## ScSi2 (space group Cmcm, No. 63), at the lattice parameters of ScGe2
SCAN+rVV10 results
calculated Eg: 0.0 eV

## SO3 (space group P21/c, No. 14), +4.5% [001]/[010] shear strain
r²SCAN+D3(BJ) results
calculated smallest direct gap: 6.268 eV